DFT results

With r2SCAN+rVV10, we obtain for the band of the bend of OH bonded to La and Si (mixed with the Si-O stretch of OH bonded to La and Si; the 2nd highest in wavenumber of 3 such; one mode per cell) at the reacting site after the step La-O-H* + HfCl4 → La-O-HfCl3* + HCl (earlier: LaCp3 binds at O-H and loses Cp as CpH, then H2O replaces the grafted group's Cp with OH, releasing CpH (twice)) on Q³ α-cristobalite SiO₂(101) surface (4.9 SiOH nm⁻²) (1.6 nm² cell) (remark: not checked against measurements; the product may have lower forms) a per-cell infrared absorption intensity for light polarized normal to the surface of 6.3 km/mol.